Simulation summary

In experiments on BaTiO3 (P4mm), the formation enthalpy is -1659.8 kJ/mol (298 K). Calculations on cubic barium metatitanate (Pm-3m) with r2SCAN meta-GGA yield a ΔHf of -3.41 eV per atom. Measurements on CrCl2 (Pnnm) find a formation enthalpy of -395.2 kJ/mol (298 K). Calculations on chromium dichloride (Pnnm) with PET-OMATPES (a learned potential that was trained on r²SCAN), at its own relaxed structure and not DFT's yield a ΔHf of -1.47 eV per atom. Calculations on Na₂In₂GeSe₆ (Cc) with r²SCAN+D4 yield a ΔHf of -0.84 eV per atom. In experiments on CoP (Pnma), the formation enthalpy is -30 kcal/mol (orthorhombic, 298 K). With r²SCAN+rVV10, we obtain for MnP-type cobalt monophosphide a ΔHf of -0.53 eV per atom.